Computed values

## elementary step CH3OH* + * → CH3O* + H* on tetragonal WSi2(112) with Si termination
rev-vdW-DF2 results
remark: this method missed its lab check
activation barrier from the adsorbed reactant: 0.42 eV
energy of the transition state relative to the gas-phase reactant: -0.30 eV

## Mo in #229, [1-10] step on the (110) surface, obtained from the unreconstructed stepped (9 9 -2) surface with single-layer steps and 14.1 Å terraces
LDA on rescaled PBEsol geometries results
remark: the same calculation in r2SCAN+rVV10 missed its lab check
step formation energy per period: 818 meV
step formation energy per length: 185.8 meV/Å

## substrate-free HfO2 film with a thickness of 6 cation layers, cut parallel to the (011) plane of the polar Pca21 crystal, P ∥ c, 3 H2O(ads) per face and 1 H⁺ transferred (+ face → − face) per 37 Å² cell
r²SCAN+rVV10 results
remark: not checked against measurements
mean bond length in cation layer 1 (counted from the polarization's positive face): 2.106 Å
mean bond length in cation layer 2 (counted from the polarization's positive face): 2.141 Å
mean bond length in cation layer 3 (counted from the polarization's positive face): 2.129 Å
mean bond length in cation layer 4 (counted from the polarization's positive face): 2.132 Å
mean bond length in cation layer 5 (counted from the polarization's positive face): 2.131 Å
mean bond length in cation layer 6 (counted from the polarization's positive face): 2.109 Å

## the reaction SiH3N(CH3)2* → N(CH3)2* + SiH3* on Si-terminated IrSi(011) (axes b < a < c)
r²SCAN+rVV10//rev-vdW-DF2 results
remark: not checked against measurements; a pose with a barely broken bond is lower
reaction energy (each species adsorbed separately): -0.95 eV

## CH3N on Si/Ti-terminated Ti5Si3(0001)
optB88-vdW//rev-vdW-DF2 results
remark: the same calculation in rev-vdW-DF2 missed its lab check; the program warned about an electronic state
formation energy (against CH4(g), NH3(g) and H2(g)): -1.37 eV

## aqueous cleavage of the Si-H bond of Si(OSiH3)3-H (a cluster model of silicon's native oxide) by HF with H3O⁺, extra explicit H2O: 3, etchant: 1 mol/L, preassociated, mechanism: associative
PBE0-D3(BJ)/SMD//B3LYP-D4 results
remark: this method missed its lab check; the change with temperature is unreliable
log10 of the Eyring rate per bond in s⁻¹ (80 °C, 1 mol/L of preassociated etchant): -3.2

## Si(111) terminated with one F per outermost Si atom, etch step (*Si)SiF3 + H(g) → *Si• + SiHF3(g) (H• breaking the last Si-Si back bond; once the site has reacted with 2 F2), surface unit cell of 1.15 nm²
r²SCAN+rVV10 results
remark: an adsorbed atom starts beneath the surface
zero-point correction to the adsorption energy before reaction: 0.03 eV
zero-point correction to the reaction energy (from the separated reactants to the separated products): 0.20 eV

## ordered Hf0.5Zr0.5O2 in #7, Ti_i diffusion, an ordered alloy, path: the lowest for long-range travel along one line, charge +2
DFT (r2SCAN) results
remark: depends on the cell's size; a change of spin could lower the barrier; a rival form or path lies close; the supercell may bias an open shell's anisotropy; not checked against measurements
migration barrier at a hydrostatic volume change of -1.5%: 2.990 eV
migration barrier at a hydrostatic volume change of +1.5%: 2.874 eV
migration barrier at -2% biaxial strain in the (001) plane: 3.065 eV
migration barrier at +2% biaxial strain in the (001) plane: 2.765 eV
migration barrier at -1% strain under uniaxial stress along [100]: 2.998 eV
migration barrier at +1% strain under uniaxial stress along [100]: 2.876 eV

## alpha-quartz SiO2 in P3221, As on Si's site next to B on Si's site, charge +1, spin 1/2, about C1 symmetry, nucleus: O with 2 Si at 1.61 to 1.63 Å, 2.63 Å from the atom with the most spin
hybrid DFT (HSE06) results
remark: HSE06, which gave the structure, may spread the hole too far
isotropic ¹⁷O hyperfine coupling a: -9.21 MHz
axial ¹⁷O hyperfine coupling b (A∥ = a + 2b): -6.02 MHz
quadrupole coupling eQVzz/h of ¹⁷O: -5.60 MHz
field-gradient asymmetry η: 0.16
net spin on the atom (in its Voronoi cell): 0.032 electrons
net s spin on the atom (in its PAW sphere): 0.001 electrons

## gaseous GaOCl, name: chlorooxogallium
PBE0-D3(BJ)//ωB97X-D3(BJ) results
remark: not checked against measurements
vertical ionization energy: 10.20 eV
adiabatic ionization energy: 9.96 eV
vertical electron affinity: 0.80 eV
adiabatic electron affinity: 1.82 eV
anion vertical detachment energy: 2.95 eV

## Au at the Σ5 (210)[001] symmetric tilt grain boundary in fcc Cu, one solute atom per 0.86 nm²
DFT (r2SCAN) results
remark: only its sign was checked against measurements
Rice-Wang change in the work of separation per solute atom (negative if embrittling) (solute at its most stable site on either fracture surface): -0.08 eV
change in the work of separation per area (solute at its most stable site on either fracture surface): -0.01 J/m²

## amorphous Ga-Zn oxide (Ga:Zn = 5:1), O atom (bonded to 3 Ga; 3.67 Å from the defect) at an O vacancy holding one H (charge +1; as H on metal; the missing O was bonded to 3 Ga; nearest metals Ga at 2.0 Å, Ga at 2.4 Å, Ga at 2.5 Å, Ga at 3.1 Å and Zn at 3.5 Å)
HSE06 on r²SCAN geometries results
remark: such values missed their lab check; a learned potential made the glass
quadrupole coupling C_Q of ¹⁷O: 5.13 MHz

## one fluorine atom incorporated on the silicon sublattice of TiSi at 5.0 Å below the Si/Ti-terminated (210) face, axes b < c < a, F relaxes off the site
BEEF-vdW on rescaled rev-vdW-DF2 geometries results
remark: the same calculation in rev-vdW-DF2 missed its lab check on pure metals
substitution energy (F taken from gaseous HF minus ½ H2, Si returned to solid Si): 1.56 eV

## fluorinated silicate glass (SiOF) containing 7 at.% F (Si36F8O68 cell), one Ar atom, at the bottleneck of one simulation cell, within a ring of 11 Si and 11 O, centered 2.1 Å from the nearest atom of the unperturbed glass, shortest contact Ar···O 2.78 Å
transition-state theory on r²SCAN+rVV10 results
remark: not checked against measurements; the glass is a bond-switching model; may hold only below about 10^5 Pa; uncertain by an order of magnitude or more; a real film may be far more permeable
log10 of the permeability in mol/(m s Pa) (that cell's, dilute gas, 25 °C): -25.2

## a-Ta2O5 with an OH site density of 4.7 sites/nm², reaction O-H* + Ru(chd)(CO)3 → O-Ru(CO)3(chd·H)* (Ru(chd)(CO)3 = tricarbonyl(1,3-cyclohexadiene)ruthenium), 1.27 nm² surface unit cell
r²SCAN+rVV10 results
remark: not checked against measurements; one patch of a glass that a learned potential made; other bonds change too; the slab has a lower form
reaction energy (from the separated reactants to the adsorbed products): -0.75 eV

## monoclinic polymorph of ZrO2 (space group P21/c), -1% biaxial strain relative to the polar phase's (111) plane, lowest-energy orientation for this phase
r²SCAN+rVV10 results
remark: not checked against measurements; the monoclinic phase is strongly distorted
shortest edge of the pseudocubic cell: 5.077 Å
middle edge of the pseudocubic cell: 5.182 Å
longest edge of the pseudocubic cell: 5.384 Å

## polar dissociation of an isolated IrF3Cl molecule to IrF2Cl⁺ and F⁻ by electron impact
r²SCAN-D4//ωB97X-D3(BJ) results
remark: not checked against measurements; a ground state's spin is unsure
thermochemical threshold energy at 0 K: 10.72 eV

## amorphous In-Zn-O with In:Zn = 2:1, In atom (bonded to 5 O; to 6 O without the defect; 3.59 Å from the defect) at interstitial H (charge +1; as a hydroxyl; nearest metals In at 2.6 Å, In at 2.6 Å, Zn at 2.7 Å, Zn at 2.8 Å and Zn at 3.0 Å)
LAK on r²SCAN geometries results
remark: such values missed their lab check, which had only other elements; a learned potential made the glass; includes a lasting rearrangement of the glass
quadrupole coupling C_Q of ¹¹⁵In: -232 MHz

## alpha-Al2O3, Hf_Al, most stable configuration of each charge state
hybrid DFT (HSE06) results
remark: the supercell may bias an open shell's anisotropy; not checked against measurements
lowest principal value of the elastic dipole (positive if it expands the crystal) (charge 0): 11.7 eV
middle principal value of the elastic dipole (positive if it expands the crystal) (charge 0): 21.6 eV
highest principal value of the elastic dipole (positive if it expands the crystal) (charge 0): 21.6 eV

## the gas-phase ion-pair formation e⁻ + MoHF3 → MoF3⁺ + H⁻ + e⁻
CCSD(T)//ωB97X-D3(BJ) results
remark: not checked against measurements
thermochemical threshold energy at 0 K: 11.27 eV

## interstitial C atom close to the interface between SiO2 and 4H-SiC(1-100), 3.9 Å into the 4H-SiC from interface 1, bonded to 1 C + 2 Si at charge +2, bonded to 1 C + 3 Si at charge -2
hybrid DFT (HSE06) results
remark: one site in one model; shallow levels aren't counted
stable charge with the Fermi level at the VBM of 4H-SiC: 2 e
stable charge with the Fermi level at the CBM of 4H-SiC: -2 e

## OH-covered wurtzite ZnO(0001) with 5.6 bridging OH groups per nm², reaction O-H* + Sn(NMe2)4 → O-Sn(NMe2)3* + HNMe2 (first ligand exchange), surface cell area 1.08 nm²
RPBE//r²SCAN+rVV10 results
remark: not checked against measurements; the polar slab has an unscreened field
adsorption energy before reaction (negative if bound): 0.43 eV
reaction energy (from the separated reactants to the separated products): -0.28 eV
reaction energy (from the separated reactants to the separated products, at the best site found): -0.24 eV
reaction energy (from the separated reactants to the adsorbed products, before desorption): 0.25 eV
desorption energy of the gaseous product: -0.52 eV

## hydrogen interstitial (H_i) in a-In-Ga-Zn-O with In:Ga:Zn = 1:3:2, total charge +1, hydroxyl with metal–O distances 2.02 Å (Zn), 2.14 Å (Ga), 2.28 Å (In), H lying 2.07 Å from the nearest other O
DFT (r2SCAN) results
remark: a learned potential made the glass; this method's wavenumbers just missed their lab check
harmonic O-H stretch wavenumber: 3594 cm-1
O-H bond length: 0.972 Å
Bader charge of H: 0.56 e

## Cu–Ag pair (neutral atoms, isolated), lowest electronic state obtained, classical binary collision, repulsive part of the potential only, energy in the centre-of-mass frame
scalar-relativistic r²SCAN results
remark: not checked against measurements
momentum-transfer cross section (at 100 eV): 4.24 Å²
momentum-transfer cross section (at 300 eV): 2.67 Å²
momentum-transfer cross section (at 1000 eV): 1.45 Å²
momentum-transfer cross section (at 3000 eV): 0.788 Å²

## the gas-phase dissociative ionization e⁻ + MoCpMe → MoCp + CH3⁺ + 2 e⁻
CCSD(T)//ωB97X-D3(BJ) results
remark: not checked against measurements; some of this molecule's thresholds have a large triples correction
thermochemical threshold energy at 0 K: 12.96 eV

## low-density non-crystalline InGaZnO4 (mass density 5.53 g/cm³), O atom (bonded to 2 In and 1 Ga; 2.80 Å from the defect) at an O vacancy holding one H (charge -1; as H on metal; the missing O was bonded to 2 In and 1 Ga; nearest metals In at 1.4 Å, In at 2.1 Å, Ga at 2.7 Å, Ga at 3.2 Å and Zn at 3.2 Å)
DFT (r2SCAN) results
remark: such values missed their lab check; a learned potential made the glass; it may ionize in a larger cell; metals trap two of the electrons, and in HSE06 such forms are almost never as stable as charge +1
quadrupole coupling C_Q of ¹⁷O: 4.22 MHz
field-gradient asymmetry η: 0.40

## wurtzite AlN alloyed with Zn and Ti at 8.33% and 8.33% of the cation sites, respectively, (0001) film, equibiaxial strain 0%, one SQS realization (Al40Zn4Ti4N48), single polarization domain
DFT (LDA) results
remark: the same calculation in r2SCAN+rVV10 missed its lab check
piezoelectric constant d33,f of a clamped film (along its normal): 6.04 pm/V

## bare Ir(111), C atom (bonded to 3 H and C) of intact adsorbed EtOH, coverage 0.98 per nm²
RPBE ΔSCF on r²SCAN+rVV10 geometries results
core-level C 1s binding energy (from the Fermi level, calibrated to one measured line): 284.44 eV

## amorphous phase of In-Ga-Zn-O with 3:1:2 cation stoichiometry, O atom (neighbours Ga at 1.78 Å (which has 3 O), Zn at 2.00 Å (4 O), In at 2.11 Å (5 O); 2.96 Å from the defect) at an O vacancy (charge +1; the missing O was bonded to 1 In, 1 Ga and 2 Zn; nearest metals Ga at 1.9 Å, Zn at 2.0 Å, Zn at 2.4 Å, In at 2.6 Å and In at 3.4 Å)
LAK on r²SCAN geometries results
remark: not checked against measurements; a learned potential made the glass; this form is never the stable one in HSE06
isotropic ¹⁷O hyperfine coupling: -56.0 MHz
principal ¹⁷O hyperfine value (smallest in size): -40.4 MHz
principal ¹⁷O hyperfine value (middle in size): -41.3 MHz
principal ¹⁷O hyperfine value (largest in size): -86.5 MHz

## aqueous cleavage of the Si-N bond of Si(OSi(OH)3)(OH)2-NHSiH3 (a cluster model of nitride with silica on it) by water (helped by H3PO4), 3 additional explicit H₂O, etchant at 1 mol L⁻¹, alternative pathway (associative) rather than the lowest found
r²SCAN-D4/SMD//B3LYP-D4 results
remark: this method missed its lab check; ωB97M-V's Si-N barriers are far below those from measured etch rates
Gibbs energy barrier at 25 °C (largest rise from the reactants or any minimum reached first): 30.7 kJ/mol

## reaction Ti(N(CH3)2)2(C2H5)Cl* → Ti(N(CH3)2)2(C2H4)Cl* + H* on Al-terminated γ-TiAl(110)
harmonic transition-state theory on optB88-vdW//rev-vdW-DF2 results
remark: the same calculation in rev-vdW-DF2 missed its lab check on barriers; further bonds break past the saddle
log10 of the forward rate constant in s⁻¹ (200 °C): 7.6
log10 of the forward rate constant in s⁻¹ (300 °C): 8.5
log10 of the forward rate constant in s⁻¹ (400 °C): 9.1
log10 of the backward rate constant in s⁻¹ (300 °C, per site at unit coverages): 8.6

## β-Si3N4 in P63/m, P on Si's site, charge -2, spin 1/2, about C1 symmetry, nucleus: N with 2 Si at 1.64 Å, 2.45 Å from the atom with the most spin
hybrid DFT (HSE06) results
remark: this charge is never the stable one
principal ¹⁴N hyperfine value (smallest in size): 33.1 MHz
principal ¹⁴N hyperfine value (middle in size): 33.2 MHz
principal ¹⁴N hyperfine value (largest in size): 46.5 MHz
core-polarization part of the isotropic ¹⁴N hyperfine coupling: -3.73 MHz